Calculated properties

When HfNbSi2C4 (space group Pm) (2 + 2 superlattice) is calculated with WC (remark: doubtful: it includes the strain energy of another functional's geometry), the ΔEf is 0.0 eV per atom.
We ran r2SCAN+rVV10 on YLuTa2S8 (space group P2/m) (2 + 2 superlattice) (remark: doubtful: it includes the strain energy of another functional's geometry) and found that its ΔEf is -1.6 eV per atom.